First-principles data

crystal & space group & case & functional & remark & result & observed \\
\hline
HfZrS3Se & C2/m & sheet, 5 layers & MACE-MPA-0+D3(BJ) (machine-learned potential) & - & cleavage energy 0.45 J/m² & - \\
CoNiP & P4/nmm, #129 & - & r2SCAN & - & volume 10.7 Å³ per atom & - \\
Ga7AlSe7S & P3m1, #156 & neutral antisite gallium on the selenium sublattice (site 6 of 7), 48-atom cell & BEEF-vdW & doubtful: the moment doesn't fit the electron count, so bands are partly filled on this k-mesh & net spin moment of the cell 0.613 μB; largest spin moment on one atom 0.085 μB & - \\
Zr2MnCu (110) & P4/mmm, #123 & 6.8 Å film & r2SCAN & - & mean distance to the nearest neighbour 2.673 Å; distance between the film's outermost nuclei 4.593 Å; shortest distance between two atoms 2.549 Å & - \\
β-TeI & - & nanosheet, 2 layers & rVV10 & - & mean electron effective mass 0.33 electron masses & - \\
HfSiO4 & I41/amd & - & r²SCAN0 & - & theoretical widest gap near the Fermi level 8.382 eV; theoretical gap between filled and empty levels 8.382 eV & HfSiO4 (amorphous): band gap 6.0 eV \\
TiPtTe4 & P-3m1, #164 & - & HSE06+D3(BJ) & - & density of states within about 0.4 eV of the Fermi level 0.313 states/eV per atom & - \\
TiMo & Pmmn, #59 & - & PBEsol & - & formation energy -0.09 eV per atom & - \\